## Ta2W2Se7Te [Pm], neutral W vacancy (next to 4 Se and 2 Te), 24-atom cell, from the pure elements
OFR2 results
remark: doubtful: it includes the strain energy of another functional's geometry
formation enthalpy: 2.45 eV